First-principles data

- underdense amorphous InGaZnO4 of density 5.24 g/cm³, O atom (bonded to 1 In, 1 Ga and 1 Zn; 2.64 Å from the defect) at interstitial H (charge -1; as a hydroxyl; nearest metals Ga at 2.4 Å, Zn at 2.8 Å, In at 2.9 Å, Ga at 3.0 Å and Ga at 3.2 Å): DFT-r2SCAN (remark: not checked against measurements; a learned potential made the glass; it may ionize in a larger cell; metals trap two of the electrons, and in HSE06 such forms are almost never as stable as charge +1; includes a lasting rearrangement of the glass; without the cell's charged background, about 0.2 eV higher per unit of positive charge; with the core hole its sign may differ) initial-state O 1s core-level shift (CLS) from the mean O binding energy in the defect-free film -0.62 eV, initial-state chemical shift of the O 1s XPS binding energy from the same atom's defect-free value -0.05 eV